Calculated properties

We ran r2SCAN molecular dynamics on the recoil ejection of F from the surface of fluorinated monoclinic HfO2(001), with 7.6 bridging F per nm², then modified (O replaced by 2 F: 5.7 per nm²) (kick along the outward normal to the F atom, which has 3 F-Hf bonds to the surface and lies 2.37 Å below the highest atom, 1.06 nm² cell at 0 K, one trajectory after a recoil of 16.62 eV) and found that its net upward shift of the fluorine atom 4.18 fs into the trajectory is 0.54 Å, its net upward shift of the fluorine atom 8.55 fs into the trajectory is 1.08 Å, its net upward shift of the fluorine atom 12.65 fs into the trajectory is 1.51 Å, its net upward shift of the fluorine atom 18.45 fs into the trajectory is 2.01 Å, its net upward shift of the fluorine atom 25.92 fs into the trajectory is 2.53 Å and its net upward shift of the fluorine atom 34.25 fs into the trajectory is 3.02 Å.